Simulation summary

## cubic ordered Ba₀.₇₅Sr₀.₂₅ in Fm3̄m
DFT-PBE results
formation energy: 0.0 eV/atom

## tetragonal Cs₂Ag₂TiTe₄ in P4₂/mcm
DFT-PBEsol results
formation energy: -0.7 eV/atom

## SrCaMg4 in P63mc
DFT-PBE results
remark: doubtful: it includes the strain energy of another functional's geometry
formation energy: -0.1 eV/atom

## β-Ga₂O₃
LAK results
remark: doubtful: it includes the strain energy of another functional's geometry
formation energy: -2.2 eV/atom
lab value: formation enthalpy -1083.5 kJ/mol (298 K)

## trigonal MnNiTe₂ in P3̄m1
MACE-MPA-0 (machine-learned potential) results
formation energy: -0.2 eV/atom

## monoclinic Ga₂AlInAs₂BiSb in Pm
PET-MAD-S 1.6 (machine-learned potential) results
formation energy: -0.3 eV/atom

## monoclinic SiGe₂N₄ in P2₁/m
MACE-MPA-0+D3(BJ) (machine-learned potential) results
formation energy: -0.6 eV/atom

## chloromagnesite (MgCl₂), atomically thin sheet, 1L nanosheet
DFT-r2SCAN results
remark: doubtful: it includes the strain energy of another functional's geometry
formation energy: -2.1 eV/atom

## rhombohedral In₅Al₂As₅Sb₂ in R3m
DFT-r2SCAN results
formation energy: -0.4 eV/atom

## YSc2N3 in I4/mmm
PET-OMAD-S (machine-learned potential) results
formation energy: -2.0 eV/atom

## trigonal Zr₁₀CuAuSn₆ in P3̄1m
PET-OMat-S (machine-learned potential) results
formation energy: -0.6 eV/atom

## monoclinic ordered Na₁.₅Li₀.₅CO₃ in Cm
DFT-PBE results
formation energy: -1.8 eV/atom

## rhombohedral ordered W₀.₅Mo₀.₅B₂ in R3m
DFT-PBEsol results
formation energy: -0.4 eV/atom

## cubic Li₂RhGa in F4̄3m
MACE-MPA-0 (machine-learned potential) results
formation energy: -0.5 eV/atom

## orthorhombic ordered InP₀.₂₅As₀.₅Sb₀.₂₅ in Pmm2
PBEsol+D3(BJ) results
formation energy: -0.1 eV/atom

## tetragonal Ti₂NbN₃ in I4/mmm
DFT-PBEsol results
formation energy: -1.7 eV/atom

## tetragonal BaSrTiO₄ in I4mm
DFT-PBEsol results
formation energy: -3.1 eV/atom
lab value: BaSrTiO4 (phase not stated): formation enthalpy -2276.1 kJ/mol

## orthorhombic GaAl₂P₃ in Imm2
PW91 results
formation energy: -0.6 eV/atom

## ZnHfO3 in R3c
DFT-PBEsol results
formation energy: -2.7 eV/atom

## tetragonal YAl₃N₄ in I4/mmm
MACE-MPA-0+D3(BJ) (machine-learned potential) results
formation energy: -1.2 eV/atom

## tetragonal Mg₂SO in P4/mmm
PBE+D3(BJ) results
remark: doubtful: it includes the strain energy of another functional's geometry
formation energy: -1.9 eV/atom

## cubic ordered Hf₀.₇₅Zr₀.₂₅N in Pm3̄m
SevenNet-l3i5 (machine-learned potential) results
formation energy: -1.8 eV/atom

## Cs3AlO3 in P21/c
DFT-PBE results
remark: doubtful: it includes the strain energy of another functional's geometry
formation energy: -1.8 eV/atom

## monoclinic SnPtS₄ in C2/m
MS2 results
remark: doubtful: it includes the strain energy of another functional's geometry
formation energy: -0.4 eV/atom